Compound, Symmetry, Case, Functional, Remark, Result
beta-trisilicon tetranitride, P63/m, "N_Si, charge state +1", r²SCAN, such values missed their lab check, "initial-state N 1s binding-energy shift from the perfect crystal (one atom 0.0 Å from the defect's centre) 9.17 eV; initial-state N 1s binding-energy shift from the perfect crystal (mean over 3 atoms 1.5 Å from the defect's centre, the lower in value of 2 sorts there) 2.39 eV; initial-state N 1s binding-energy shift from the perfect crystal (one atom 1.5 Å from the defect's centre, the higher in value of 2 sorts there) 2.45 eV; initial-state N 1s binding-energy shift from the perfect crystal (one atom 3.1 Å from the defect's centre) 0.35 eV; initial-state N 1s binding-energy shift from the perfect crystal (one atom 3.3 Å from the defect's centre) 0.46 eV; initial-state N 1s binding-energy shift from the perfect crystal (one atom 3.4 Å from the defect's centre) 0.41 eV"
w-aluminium nitride, -, "Ge_Al, charge state +1", r²SCAN, such values missed their lab check, initial-state N 1s binding-energy shift from the perfect crystal (mean over 4 atoms 1.9 Å from the defect's centre) 1.40 eV; initial-state N 1s binding-energy shift from the perfect crystal (one atom 3.1 Å from the defect's centre) 0.50 eV
wurtzite gallium mononitride, P63mc, "Sn_Ga-Vac_N pair, charge state 0", r²SCAN, such values missed their lab check, initial-state N 1s binding-energy shift from the perfect crystal (one atom 2.5 Å from the defect's centre) 0.34 eV; initial-state N 1s binding-energy shift from the perfect crystal (one atom 2.6 Å from the defect's centre) -0.01 eV; initial-state N 1s binding-energy shift from the perfect crystal (one atom 2.7 Å from the defect's centre) -0.04 eV; initial-state N 1s binding-energy shift from the perfect crystal (one atom 3.0 Å from the defect's centre) 0.16 eV; initial-state N 1s binding-energy shift from the perfect crystal (one atom 3.2 Å from the defect's centre) 0.19 eV; initial-state N 1s binding-energy shift from the perfect crystal (one atom 3.5 Å from the defect's centre) -0.12 eV